| crystal | symmetry | case | functional | remark | net magnetic moment [μB per atom] |
|---|---|---|---|---|---|
| FePt2Zn | No. 123 | - | rVV10+SOC | - | 0.83 |
| Mn2As | F-43m | (110) surface, 9.7 Å film | PBEsol | doubtful | 0.31 |
| FrCrSe2 | R3m | (11-20) surface, 5.8 Å film | revTPSS | - | 0.75 |
| Cs2F5MoO | - | (100) film, ~10 Å thick ({110} of the parent cubic lattice) | HSE12 | - | 0.11 |
| FeHf4 | No. 87 | - | r2SCAN+rVV10 | - | 0.07 |
| AgS8V4(001) surface | No. 119 | slab thickness = 14.4 Å | HSE06 | - | 0.40 |
| D019 Co3Ti(10-10) surface | - | slab thickness = 8.7 Å | BEEF-vdW | doubtful | 0.71 |
| AgBaTe3V | No. 11 | - | MS1 | - | 0.33 |
| Ni2Sn3 | - | (0001) film, approx. thickness 11 Å, Co instead of the outermost Ni | r2SCAN | - | 0.22 |
| CuGdO2 | - | (11-20) film, ~7 Å thick, indexed on the ordered crystal's axes, outermost Gd replaced by La | PBEsol | - | 0.88 |
| Hf2Te6V | No. 12 | - | HSE06+D3(BJ) | - | 0.21 |
| Fe2Ni5(110) surface | No. 15 | slab thickness = 8.0 Å | PBEsol | - | 1.26 |
| O6Pb2RuSr | No. 14 | - | HSE06 | - | 0.20 |
| NiPd3 | - | (0001) film, approx. thickness 9 Å, Pt instead of the outermost Pd | PBEsol | - | 0.46 |
| CoHfInIr | No. 216 | - | PBEsol | - | 0.25 |
| F6MgMn2(10-11) surface | No. 148 | slab thickness = 9.2 Å | PBEsol | - | 1.11 |
| Co9Nb2Ta(0001) surface | No. 166 | slab thickness = 18.5 Å | LDA | - | 0.23 |
| GePrTi | No. 129 | - | PBEsol+SOC | - | 0.73 |
| Ca2F8Rh | No. 12 | - | HSE06 | - | 0.09 |
| Fe5Co3 | I4/mmm | - | r2SCAN | - | 2.38 |
| Co2Ni4Pt(100) surface | No. 44 | slab thickness = 3.8 Å | BEEF-vdW | - | 1.03 |
| Al6GdY2Zn6 | No. 69 | - | PBEsol | - | 0.47 |
| Ba2Cr2Cu2S5Te | No. 6 | - | r2SCAN | - | 0.50 |
| Cs4NiO4 | No. 12 | - | LDA | - | 0.22 |
| Fe2NiPt3 | No. 123 | - | HSE06 | - | 1.49 |
| Bi2Li3Sm | No. 164 | - | HSE06 | - | 0.94 |
| Ge3Ni2O8 | No. 12 | - | r2SCAN+rVV10 | - | 0.31 |
| AsNpS(100) surface | No. 129 | slab thickness = 5.7 Å | SOGGA | - | 1.11 |
| Co8Pt3(100) surface | No. 12 | slab thickness = 3.9 Å | r2SCAN+rVV10 | - | 1.59 |
| Fe7Si(100) surface | No. 139 | slab thickness = 3.9 Å | HISS | doubtful: the cells may be in different spin or electronic states, so their differences needn't come from the stated change | 2.51 |
| Fe3Pd5(110) surface | No. 123 | slab thickness = 7.6 Å | HSE06 | - | 1.49 |
| CsReCl6 | R-3 | (11-20) surface, 9.3 Å film | PBEsol | - | 0.25 |